gaseous GeFCl2 (name: dichlorofluorogermyl radical) was studied in binary-encounter-Bethe (BEB) theory on Hartree-Fock orbitals with an ωB97M-V threshold, where its peak total electron-impact ionization cross section equals 9.41 Å².
Within binary-encounter-Bethe (BEB) theory on Hartree-Fock orbitals with an ωB97M-V threshold, gaseous Si(iPr)3 (name: triisopropylsilicon) (remark: not checked against measurements) is found to have a peak total electron-impact ionization cross section of 27.8 Å² and an electron energy at the peak of the ionization cross section of 72 eV.
Within binary-encounter-Bethe (BEB) theory on Hartree-Fock orbitals with an ωB97M-V threshold, gaseous PMe2 (name: dimethylphosphorus) (remark: not checked against measurements) is found to have a peak total electron-impact ionization cross section of 9.75 Å² and an electron energy at the peak of the ionization cross section of 66 eV.
Within binary-encounter-Bethe (BEB) theory on Hartree-Fock orbitals with an ωB97M-V threshold, gaseous Mg(OH)(OMe) (name: hydroxo(methoxo)magnesium) (remark: not checked against measurements) is found to have a peak total electron-impact ionization cross section of 9.10 Å² and an electron energy at the peak of the ionization cross section of 80 eV.
Within binary-encounter-Bethe (BEB) theory on Hartree-Fock orbitals with an ωB97M-V threshold, gaseous BEt2 (name: diethylboron) (remark: not checked against measurements) is found to have a peak total electron-impact ionization cross section of 13.4 Å² and an electron energy at the peak of the ionization cross section of 72 eV.
gaseous AlCl3(PH3) (name: trichloro(phosphine)aluminium) was studied in binary-encounter-Bethe (BEB) theory on Hartree-Fock orbitals with an ωB97M-V threshold (remark: not checked against measurements), where its peak total electron-impact ionization cross section equals 16.3 Å² and its electron energy at the peak of the ionization cross section equals 67 eV.
Within binary-encounter-Bethe (BEB) theory on Hartree-Fock orbitals with an ωB97M-V threshold, gaseous Si(NEt2)(OMe)2 (name: (diethylamido)dimethoxosilicon) (remark: not checked against measurements) is found to have a peak total electron-impact ionization cross section of 23.8 Å² and an electron energy at the peak of the ionization cross section of 79 eV.
gaseous IrH(CO)4 (name: tetracarbonylhydridoiridium) was studied in binary-encounter-Bethe (BEB) theory on Hartree-Fock orbitals with an ωB97M-V threshold (remark: not checked against measurements; Hartree-Fock's electronic state may differ from DFT's), where its peak total electron-impact ionization cross section equals 15.6 Å² and its electron energy at the peak of the ionization cross section equals 91 eV.
Within binary-encounter-Bethe (BEB) theory on Hartree-Fock orbitals with an ωB97M-V threshold, gaseous Ir(O2CH)2 (name: bis(formato)iridium) (remark: not checked against measurements; Hartree-Fock's electronic state may differ from DFT's) is found to have a peak total electron-impact ionization cross section of 13.8 Å² and an electron energy at the peak of the ionization cross section of 94 eV.
gaseous GaMe2F (name: fluorodimethylgallium) was studied in binary-encounter-Bethe (BEB) theory on Hartree-Fock orbitals with an ωB97M-V threshold (remark: not checked against measurements), where its peak total electron-impact ionization cross section equals 9.30 Å² and its electron energy at the peak of the ionization cross section equals 86 eV.
Within binary-encounter-Bethe (BEB) theory on Hartree-Fock orbitals with an ωB97M-V threshold, gaseous GeO (name: germanium monoxide) is found to have a peak total electron-impact ionization cross section of 4.73 Å².
Within binary-encounter-Bethe (BEB) theory on Hartree-Fock orbitals with an ωB97M-V threshold, gaseous Ru(CO)3(PMe3) (name: tricarbonyl(trimethylphosphine)ruthenium) (remark: not checked against measurements; Hartree-Fock's electronic state may differ from DFT's) is found to have a peak total electron-impact ionization cross section of 25.0 Å² and an electron energy at the peak of the ionization cross section of 82 eV.
Within binary-encounter-Bethe (BEB) theory on Hartree-Fock orbitals with an ωB97M-V threshold, gaseous SnMe3(SiCl3) (name: trimethyl(trichlorosilyl)tin) (remark: not checked against measurements) is found to have a peak total electron-impact ionization cross section of 24.1 Å² and an electron energy at the peak of the ionization cross section of 69 eV.
gaseous RhClBr (name: bromochlororhodium) was studied in binary-encounter-Bethe (BEB) theory on Hartree-Fock orbitals with an ωB97M-V threshold (remark: not checked against measurements; Hartree-Fock's electronic state may differ from DFT's), where its peak total electron-impact ionization cross section equals 11.7 Å² and its electron energy at the peak of the ionization cross section equals 68 eV.
Within binary-encounter-Bethe (BEB) theory on Hartree-Fock orbitals with an ωB97M-V threshold, gaseous InH3(PMe3) (name: trihydrido(trimethylphosphine)indium) (remark: not checked against measurements) is found to have a peak total electron-impact ionization cross section of 17.3 Å² and an electron energy at the peak of the ionization cross section of 70 eV.
Within binary-encounter-Bethe (BEB) theory on Hartree-Fock orbitals with an ωB97M-V threshold, gaseous VO2Br (name: bromodioxovanadium) (remark: not checked against measurements; Hartree-Fock's electronic state may differ from DFT's) is found to have a peak total electron-impact ionization cross section of 9.00 Å² and an electron energy at the peak of the ionization cross section of 82 eV.
gaseous TaHCl3 (name: trichlorohydridotantalum) was studied in binary-encounter-Bethe (BEB) theory on Hartree-Fock orbitals with an ωB97M-V threshold (remark: not checked against measurements; Hartree-Fock's electronic state may differ from DFT's), where its peak total electron-impact ionization cross section equals 13.5 Å² and its electron energy at the peak of the ionization cross section equals 71 eV.
gaseous GeH3F (name: fluorogermane) was studied in binary-encounter-Bethe (BEB) theory on Hartree-Fock orbitals with an ωB97M-V threshold, where its peak total electron-impact ionization cross section equals 5.14 Å².
Within binary-encounter-Bethe (BEB) theory on Hartree-Fock orbitals with an ωB97M-V threshold, gaseous TeMe(SMe) (name: (methanethiolato)(methyl)tellurium) (remark: not checked against measurements) is found to have a peak total electron-impact ionization cross section of 14.9 Å² and an electron energy at the peak of the ionization cross section of 61 eV.
Within binary-encounter-Bethe (BEB) theory on Hartree-Fock orbitals with an ωB97M-V threshold, gaseous SnF3Cl (name: chlorotrifluorotin) is found to have a peak total electron-impact ionization cross section of 8.13 Å².
gaseous Ru(chd)(CO)2 (name: dicarbonyl(1,3-cyclohexadiene)ruthenium) was studied in binary-encounter-Bethe (BEB) theory on Hartree-Fock orbitals with an ωB97M-V threshold (remark: not checked against measurements; Hartree-Fock's electronic state may differ from DFT's), where its peak total electron-impact ionization cross section equals 24.0 Å² and its electron energy at the peak of the ionization cross section equals 80 eV.
gaseous SnCl3(OtBu) (name: (tert-butoxo)trichlorotin) was studied in binary-encounter-Bethe (BEB) theory on Hartree-Fock orbitals with an ωB97M-V threshold (remark: not checked against measurements), where its peak total electron-impact ionization cross section equals 23.1 Å² and its electron energy at the peak of the ionization cross section equals 76 eV.
gaseous Ga(iPr)2 (name: diisopropylgallium) was studied in binary-encounter-Bethe (BEB) theory on Hartree-Fock orbitals with an ωB97M-V threshold (remark: not checked against measurements), where its peak total electron-impact ionization cross section equals 19.9 Å² and its electron energy at the peak of the ionization cross section equals 72 eV.
Within binary-encounter-Bethe (BEB) theory on Hartree-Fock orbitals with an ωB97M-V threshold, gaseous P2H4 (name: diphosphane) (remark: not checked against measurements) is found to have a peak total electron-impact ionization cross section of 8.90 Å² and an electron energy at the peak of the ionization cross section of 59 eV.
Within binary-encounter-Bethe (BEB) theory on Hartree-Fock orbitals with an ωB97M-V threshold, gaseous Sn(acac) (name: (acetylacetonato)tin) (remark: not checked against measurements) is found to have a peak total electron-impact ionization cross section of 17.8 Å² and an electron energy at the peak of the ionization cross section of 72 eV.
Within binary-encounter-Bethe (BEB) theory on Hartree-Fock orbitals with an ωB97M-V threshold, gaseous SiMe2(NMe2)2 (name: bis(dimethylamino)dimethylsilane) (remark: not checked against measurements) is found to have a peak total electron-impact ionization cross section of 24.3 Å² and an electron energy at the peak of the ionization cross section of 74 eV.
gaseous CoCp(CNMe) (name: (cyclopentadienyl)(methyl isocyanide)cobalt) was studied in binary-encounter-Bethe (BEB) theory on Hartree-Fock orbitals with an ωB97M-V threshold (remark: not checked against measurements; Hartree-Fock's electronic state may differ from DFT's), where its peak total electron-impact ionization cross section equals 19.8 Å² and its electron energy at the peak of the ionization cross section equals 79 eV.
Within binary-encounter-Bethe (BEB) theory on Hartree-Fock orbitals with an ωB97M-V threshold, gaseous CrH (name: chromium monohydride) (remark: not checked against measurements; Hartree-Fock's electronic state may differ from DFT's) is found to have a peak total electron-impact ionization cross section of 4.57 Å² and an electron energy at the peak of the ionization cross section of 60 eV.
gaseous GaH(NH2)2 (name: diamidohydridogallium) was studied in binary-encounter-Bethe (BEB) theory on Hartree-Fock orbitals with an ωB97M-V threshold (remark: not checked against measurements), where its peak total electron-impact ionization cross section equals 8.42 Å² and its electron energy at the peak of the ionization cross section equals 78 eV.
gaseous RuMeF2 (name: difluoro(methyl)ruthenium) was studied in binary-encounter-Bethe (BEB) theory on Hartree-Fock orbitals with an ωB97M-V threshold (remark: not checked against measurements; Hartree-Fock's electronic state may differ from DFT's), where its peak total electron-impact ionization cross section equals 8.94 Å² and its electron energy at the peak of the ionization cross section equals 99 eV.
gaseous PGMEA (name: 1-methoxy-2-propyl acetate) was studied in binary-encounter-Bethe (BEB) theory on Hartree-Fock orbitals with an ωB97M-V threshold, where its peak total electron-impact ionization cross section equals 18.2 Å².
Within binary-encounter-Bethe (BEB) theory on Hartree-Fock orbitals with an ωB97M-V threshold, gaseous AlH2(OtBu) (name: (tert-butoxo)dihydridoaluminium) (remark: not checked against measurements) is found to have a peak total electron-impact ionization cross section of 15.3 Å² and an electron energy at the peak of the ionization cross section of 75 eV.